| compound | symmetry | theory | remark | result |
|---|---|---|---|---|
| silicon (110) deposited on DyNiSb (110) | - | r2SCAN+rVV10 | - | work of separation 2.22 J/m²; shortest distance across 2.28 Å; interface dipole 1.38 eV |
| silver (100) deposited on barium zinc fluoride (010), coincidence cell 2 | - | r2SCAN+rVV10 | this method failed a lab check: work of separation | work of separation 0.454 J/m² |
| platinum silicide (011) deposited on RbSmSe2 (11-20) | - | r2SCAN+rVV10 | this method failed a lab check: work of separation | work of separation 0.990 J/m² |
| SrPd5 (10-10) deposited on vanadium dihydride (111) | - | r2SCAN+rVV10 | - | work of separation 2.47 J/m²; shortest distance across 1.80 Å; contact potential 0.770 eV |
| Pnma ScAlO3(100) on Pm-3m BaSnO3(110) | - | r2SCAN+rVV10 | - | work of separation 2.15 J/m²; shortest distance across 1.79 Å; interface dipole 0.648 eV |
| MgTi4N5 | Immm | r2SCAN | - | bulk modulus 269 GPa |
| calcium hydride iodide (001) deposited on SrN2O6 (100) | - | r2SCAN+rVV10 | - | work of separation 0.151 J/m²; shortest distance across 3.43 Å; interface dipole -0.0335 eV |
| sodium fluoride (100) grown on 4H silicon carbide (10-10) | - | r2SCAN+rVV10 with HSE06 band edges | - | valence offset (film less substrate) -4.11 eV; conduction offset (film less substrate) 1.58 eV |
| osmium diantimonide (010) grown on AlInAs2 (100) [zincblende (110)] | - | r2SCAN+rVV10 with HSE06 band edges | - | valence offset (film less substrate) -0.124 eV; conduction offset (film less substrate) -0.638 eV |
| rubidium hexachlorotellurate (111) grown on germanium (111) | - | r2SCAN+rVV10 with HSE06 band edges | - | valence offset (film less substrate) -1.98 eV; conduction offset (film less substrate) 0.425 eV |
| lanthanum oxyorthosilicate (010) deposited on gold(III) oxide (100) | - | r2SCAN+rVV10 | - | work of separation 1.58 J/m²; shortest distance across 1.95 Å; interface dipole -0.750 eV |
| Ni2In3 (0001) deposited on LaZn (100), coincidence cell 4 | - | r2SCAN+rVV10 | - | work of separation 2.50 J/m²; shortest distance across 2.51 Å; contact potential 0.348 eV |
| TaRuSb (100) grown on indium phosphide (100), coincidence cell 2 | - | r2SCAN+rVV10 with HSE06 band edges | - | valence offset (film less substrate) 0.352 eV; conduction offset (film less substrate) 0.217 eV |
| gallium phosphide (100) grown on calcium tungstate (001) | - | r2SCAN+rVV10 with HSE06 band edges | - | valence offset (film less substrate) 4.33 eV; conduction offset (film less substrate) 0.962 eV |
| aluminum phosphide (110) grown on sodium oxide (110), coincidence cell 2 | - | r2SCAN+rVV10 with HSE06 band edges | - | valence offset (film less substrate) 2.76 eV; conduction offset (film less substrate) 1.44 eV |
| CdZnTe2 (001) contacted by pentatitanium trisilicide | - | r2SCAN | - | interface energy 0.723 J/m² |
| dicobalt silicide (100) deposited on InGaN2 (110) [wurtzite (10-10)] | - | r2SCAN+rVV10 | - | shortest distance across 1.85 Å; interface dipole -0.227 eV |
| ScPt2Si | Cmcm | r2SCAN | - | shear modulus 78 GPa; Young's modulus 206 GPa |
| rubidium hydride (100) grown on monoclinic gallium oxide (100) | - | r2SCAN+rVV10 with HSE06 band edges | - | valence offset (film less substrate) 1.65 eV; conduction offset (film less substrate) 1.39 eV |
| antimony (0001) on a Ti-terminated lead titanate (100) substrate | - | r2SCAN+rVV10 | this method failed a lab check: a work of adhesion's change between two substrates | work of separation 0.440 J/m²; work of adhesion (at most twice the metal's surface energy) 0.435 J/m²; contact angle 63.4 degrees |
| RaCa2O3 | P-3m1 | DD-r2SCANH with spin-orbit coupling | - | calculated band gap 4.75 eV |
| lead fluoride (111) grown on Rb2PtS2 (011) | - | r2SCAN+rVV10 with HSE06 band edges | - | valence offset (film less substrate) -3.02 eV; conduction offset (film less substrate) -0.00290 eV |
| titanium nitride (100) deposited on antimony telluride (0001) | - | r2SCAN+rVV10 | - | shortest distance across 3.06 Å; interface dipole -1.31 eV |
| Cu3Sn (001) on top of barium tungstate (001) | - | r2SCAN+rVV10 with HSE06 band edges | this method failed a lab check: a barrier's change between two metals on one substrate | electron barrier 1.84 eV; hole barrier 4.38 eV |